Simulation summary

crystal  symmetry  case  method  remark  result
sapphire (Al₂O₃)  -  La on the Al site (LaAl), neutral, La relaxed off-center, directionally averaged  r²SCAN + T-matrix and Boltzmann transport  this method missed its lab check; may not be converged in the phonon mesh  k_L (300 K, defect conc. 1e17 cm⁻³) 39.5 W m⁻¹ K⁻¹; κ_lat(300 K) at a defect concentration of 1×10¹⁸ cm⁻³ 39.2 W m⁻¹ K⁻¹; κ_L at 300 K with 1 × 10¹⁹ defects/cm³ 36.6 W m⁻¹ K⁻¹; κ_L at 300 K with 1 × 10²⁰ defects/cm³ 26.2 W m⁻¹ K⁻¹; κ_L at 300 K with 1 × 10²¹ defects/cm³ 11.5 W m⁻¹ K⁻¹
amorphous InGaZnO4 of low density (5.53 g/cm³)  -  O atom (neighbours Ga at 1.82 Å (which has 4 O), Zn at 1.86 Å (4 O), Zn at 1.99 Å (3 O); 2.78 Å from the defect) at interstitial H (charge -1; as H on metal; nearest metals Zn at 1.7 Å, Zn at 1.7 Å, Ga at 3.3 Å, Zn at 3.5 Å and In at 3.7 Å)  r²SCAN  not checked against measurements; a learned potential made the glass; usually not the lowest form at this charge; without the cell's charged background, about 0.2 eV higher per unit of positive charge; with the core hole its sign may differ  O 1s binding energy shift in the initial-state approximation, relative to the O mean in the pristine film -0.26 eV; O 1s binding energy shift without final-state effects, relative to the same atom in the absence of the defect -0.61 eV
[1-210] symmetric tilt grain boundary with boundary plane (30-35) in hcp Ru  -  -  r²SCAN  this method missed its lab check  grain boundary energy 1.743 J/m²; interface excess volume per area 0.18 angstrom
decomposition of the SiN adsorbate to N and Si adatoms on mixed Al/Sc-terminated Al₃Sc(111)  -  -  harmonic transition-state theory on r²SCAN+rVV10//rev-vdW-DF2  the same calculation in rev-vdW-DF2 missed its lab check on barriers  200 °C forward rate constant, log10(k/s⁻¹) 3.2; 300 °C forward rate constant, log10(k/s⁻¹) 4.8; 400 °C forward rate constant, log10(k/s⁻¹) 6.0; log10 of the reverse rate constant in s⁻¹ at 300 °C, per site at unit coverages 2.3
amorphous In-Ga-Zn oxide (In:Ga:Zn = 1:1:2)  -  O atom (bonded to 1 In and 3 Zn; 3.58 Å from the defect) at interstitial H (charge -1; as H on metal; nearest metals Zn at 1.7 Å, In at 1.9 Å, Zn at 2.3 Å, Zn at 2.9 Å and Ga at 3.1 Å)  HSE06 on r²SCAN geometries  such values missed their lab check; a learned potential made the glass; usually not the lowest form at this charge; includes a lasting rearrangement of the glass  C_Q (e²qQ/h) of ¹⁷O 0.98 MHz
TiN (titanium nitride)  Fm-3m, cubic  free-standing 0.64 nm thick (100) film, 3 layers of atoms, upper face decorated with ordered oxygen adatoms (5.6 nm⁻²), J ∥ [001], T = 300 K  RPBE on rescaled r²SCAN geometries  not checked against measurements; partly reconstructed from the ideal cut  Sharvin conductance per unit width 5.85 G₀/nm; Sharvin conductance per unit area 0.707 ×10¹⁵ S/m²; specific ballistic conductance (G/A) divided by its bulk value 0.643; electrical conductivity normalized to the bulk value for the same constant relaxation time 0.501; ballistic conductance relative to the clean film along the same crystal direction 0.670
an isolated pair of neutral He and Sn atoms  -  lowest electronic state found, spin-unrestricted  scalar-relativistic r²SCAN  -  number of unpaired electrons (n_α − n_β) at r = 2.4 Å 2; number of unpaired electrons (n_α − n_β) at r = 2.6 Å 2
BaGe  Cmcm  r2SCAN structure, axes c < a < b  GGA-PBEsol  -  ballistic-limit conductance per cross-sectional area, current crossing the (001) plane 0.191 ×10¹⁵ S/m²; ballistic-limit conductance per cross-sectional area, current crossing the (100) plane 0.128 ×10¹⁵ S/m²; ballistic-limit conductance per cross-sectional area, current crossing the (010) plane 0.0710 ×10¹⁵ S/m²; ballistic-limit conductance per cross-sectional area, current crossing the (110) plane 0.126 ×10¹⁵ S/m²; ballistic-limit conductance per cross-sectional area, current crossing the (101) plane 0.172 ×10¹⁵ S/m²; ballistic-limit conductance per cross-sectional area, current crossing the (011) plane 0.183 ×10¹⁵ S/m²